{"compound": "gas-phase DI process e⁻ + WF₃(OH) → 2e⁻ + WF₃⁺ + OH", "method": "ωB97M-V//ωB97X-D3(BJ)", "remark": "not checked against measurements; a ground state's spin is unsure; spin-contaminated", "Eth (thermochemical, 0 K) [eV]": 13.00}
{"compound": "the gas-phase dissociative electron attachment e⁻ + WOBr → WO⁻ + Br", "method": "CCSD(T)//ωB97X-D3(BJ)", "remark": "not checked against measurements; some of this molecule's thresholds have a large triples correction", "Eth (thermochemical, 0 K) [eV]": 2.79}
{"compound": "the gas-phase dissociative ionization e⁻ + GeMe2(OMe) → GeMe2 + OCH3⁺ (rearranged) + 2 e⁻", "method": "PBE0-D3(BJ)//ωB97X-D3(BJ)", "remark": "not checked against measurements; a structure keeps a stray imaginary mode", "Eth (thermochemical, 0 K) [eV]": 9.97}
{"compound": "gas-phase dissociative electron attachment e⁻ + n-C5H12 → CH3CHCH2CH2CH3 + H⁻", "system": "parent molecule: pentane", "method": "B2GP-PLYP-D3(BJ)//ωB97X-D3(BJ)", "remark": "not checked against measurements", "Eth (thermochemical, 0 K) [eV]": 3.58}
{"compound": "gas-phase dissociative ionization e⁻ + SiCpCl3 → SiCpCl2 + Cl⁺ + 2 e⁻", "method": "r2SCAN-D4//ωB97X-D3(BJ)", "remark": "not checked against measurements", "Eth (thermochemical, 0 K) [eV]": 17.66}
{"compound": "process PO₂H(g) + e⁻ → PO₂(g) + H⁺(g) + 2e⁻", "method": "CCSD(T)//ωB97X-D3(BJ)", "remark": "not checked against measurements", "Eth (thermochemical, 0 K) [eV]": 17.04}
{"compound": "dissociative electron attachment to gas-phase CF₂BrI yielding Br⁻ and CF₂I", "method": "B2GP-PLYP-D3(BJ)//ωB97X-D3(BJ)", "remark": "not checked against measurements", "Eth (thermochemical, 0 K) [eV]": -0.63}
{"compound": "gas-phase dissociative ionization e⁻ + MoCl5(NMe3) → MoCl4(NMe3) + Cl⁺ + 2 e⁻", "method": "ωB97M-V//ωB97X-D3(BJ)", "remark": "not checked against measurements", "Eth (thermochemical, 0 K) [eV]": 14.36}
{"compound": "gas-phase ion-pair formation e⁻ + PhCOOH → Ph⁺ + HOCO⁻ + e⁻", "system": "parent molecule: benzoic acid", "method": "PBE0-D3(BJ)//ωB97X-D3(BJ)", "remark": "not checked against measurements", "Eth (thermochemical, 0 K) [eV]": 11.51}
{"compound": "process InF₂(NH₂)(g) + e⁻ → InF(NH₂)(g) + F⁺(g) + 2e⁻", "method": "ωB97M-V//ωB97X-D3(BJ)", "remark": "not checked against measurements", "Eth (thermochemical, 0 K) [eV]": 22.07}
{"compound": "the gas-phase dissociative electron attachment e⁻ + SiH3(OCH2CF3) → SiH2(OCH2CF3)⁻ + H", "method": "B2GP-PLYP-D3(BJ)//ωB97X-D3(BJ)", "remark": "not checked against measurements", "Eth (thermochemical, 0 K) [eV]": 2.19}
{"compound": "gas-phase dissociative ionization e⁻ + Ru(allyl)2(CO)2 → Ru(allyl)(CO)2⁺ + allyl + 2 e⁻", "method": "PBE0-D3(BJ)//ωB97X-D3(BJ)", "remark": "not checked against measurements", "Eth (thermochemical, 0 K) [eV]": 9.59}
{"compound": "gas-phase dissociative ionization e⁻ + Ni(EtCp)H → Ni(EtCp) + H⁺ + 2 e⁻", "method": "ωB97M-V//ωB97X-D3(BJ)", "remark": "not checked against measurements", "Eth (thermochemical, 0 K) [eV]": 16.28}
{"compound": "the gas-phase dissociative electron attachment e⁻ + OsOF → OsO⁻ + F", "method": "PBE0-D3(BJ)//ωB97X-D3(BJ)", "remark": "not checked against measurements", "Eth (thermochemical, 0 K) [eV]": 3.21}
{"compound": "reaction SiH₂(g) + e⁻ → SiH⁺(g) + H(g) + 2e⁻", "method": "CCSD(T)//ωB97X-D3(BJ)", "remark": "not checked against measurements", "Eth (thermochemical, 0 K) [eV]": 11.16}
{"compound": "the gas-phase dissociative ionization e⁻ + TiF(NH2) → TiF⁺ + NH2 + 2 e⁻", "method": "B2GP-PLYP-D3(BJ)//ωB97X-D3(BJ)", "remark": "not checked against measurements", "Eth (thermochemical, 0 K) [eV]": 10.93}
{"compound": "gas-phase ion-pair formation e⁻ + tBuSH → (CH3)2CSH⁺ + CH3⁻ + e⁻", "system": "parent molecule: tert-butanethiol", "method": "PBE0-D3(BJ)//ωB97X-D3(BJ)", "remark": "not checked against measurements", "Eth (thermochemical, 0 K) [eV]": 9.89}
{"compound": "gas-phase dissociative electron attachment e⁻ + NiCl2(OMe2) → NiCl(OMe2)⁻ (as loosely held pieces) + Cl", "method": "PBE0-D3(BJ)//ωB97X-D3(BJ)", "remark": "not checked against measurements; a ground state's spin is unsure", "Eth (thermochemical, 0 K) [eV]": 3.07}
{"compound": "Re(NH₂)(g) + e⁻ → Re(g) + NH₂⁻(g)", "method": "B2GP-PLYP-D3(BJ)//ωB97X-D3(BJ)", "remark": "not checked against measurements", "Eth (thermochemical, 0 K) [eV]": 2.01}
{"compound": "gas-phase dissociative ionization e⁻ + MgH(tBu) → MgH + tBu⁺ + 2 e⁻", "method": "CCSD(T)//ωB97X-D3(BJ)", "remark": "not checked against measurements", "Eth (thermochemical, 0 K) [eV]": 8.94}
{"compound": "gas-phase dissociative electron attachment e⁻ + ZrMeCl3 → ZrCl3 + CH3⁻", "method": "r2SCAN-D4//ωB97X-D3(BJ)", "remark": "not checked against measurements", "Eth (thermochemical, 0 K) [eV]": 2.98}
{"compound": "the gas-phase ion-pair formation e⁻ + AlH2(OMe) → AlH(OMe)⁺ + H⁻ + e⁻", "method": "B2GP-PLYP-D3(BJ)//ωB97X-D3(BJ)", "remark": "not checked against measurements", "Eth (thermochemical, 0 K) [eV]": 9.77}
{"compound": "gas-phase dissociative electron attachment e⁻ + W(NMe2) → W + NMe2⁻", "method": "B2GP-PLYP-D3(BJ)//ωB97X-D3(BJ)", "remark": "not checked against measurements; includes a large, rough spin-orbit shift; a ground state's spin is unsure", "Eth (thermochemical, 0 K) [eV]": 3.30}
{"compound": "the gas-phase dissociative ionization e⁻ + GeF2(NH2) → GeF2 + NH2⁺ + 2 e⁻", "method": "r2SCAN-D4//ωB97X-D3(BJ)", "remark": "not checked against measurements", "Eth (thermochemical, 0 K) [eV]": 12.53}
{"compound": "the gas-phase dissociative electron attachment e⁻ + CF3CHFCF3 → CF3CHCF3 + F⁻", "system": "parent molecule: 1,1,1,2,3,3,3-heptafluoropropane", "method": "ωB97M-V//ωB97X-D3(BJ)", "remark": "not checked against measurements", "Eth (thermochemical, 0 K) [eV]": 1.33}
{"compound": "gas-phase DI process e⁻ + Fe(CO)₂(NO)₂ → 2e⁻ + Fe(CO)₂(NO)⁺ + NO", "method": "B2GP-PLYP-D3(BJ)//ωB97X-D3(BJ)", "remark": "not checked against measurements", "Eth (thermochemical, 0 K) [eV]": 8.60}
{"compound": "the gas-phase dissociative electron attachment e⁻ + C4H2 → CHCC + CH⁻", "system": "parent molecule: butadiyne", "method": "B2GP-PLYP-D3(BJ)//ωB97X-D3(BJ)", "remark": "not checked against measurements", "Eth (thermochemical, 0 K) [eV]": 7.70}
{"compound": "the gas-phase ion-pair formation e⁻ + SeH(OiPr) → SeH⁻ + OiPr⁺ (rearranged) + e⁻", "method": "CCSD(T)//ωB97X-D3(BJ)", "remark": "not checked against measurements", "Eth (thermochemical, 0 K) [eV]": 5.81}
{"compound": "dissociative electron attachment to gas-phase MgCl(SH) yielding Cl⁻ and Mg(SH)", "method": "PBE0-D3(BJ)//ωB97X-D3(BJ)", "remark": "not checked against measurements", "Eth (thermochemical, 0 K) [eV]": 1.11}
{"compound": "gas-phase dissociative electron attachment e⁻ + SbEt2 → SbEt + C2H5⁻", "method": "ωB97M-V//ωB97X-D3(BJ)", "remark": "not checked against measurements", "Eth (thermochemical, 0 K) [eV]": 2.37}
{"compound": "dissociative electron attachment to gas-phase BF(OH₂) giving B(OH₂)⁻ (a weakly bound complex of fragments) + F", "method": "CCSD(T)//ωB97X-D3(BJ)", "remark": "not checked against measurements; the neutral has a lower form", "Eth (thermochemical, 0 K) [eV]": 1.95}
{"compound": "process SnF₂(OH)₂(g) + e⁻ → SnF(OH)₂(g) + F⁺(g) + 2e⁻", "method": "PBE0-D3(BJ)//ωB97X-D3(BJ)", "remark": "not checked against measurements", "Eth (thermochemical, 0 K) [eV]": 21.97}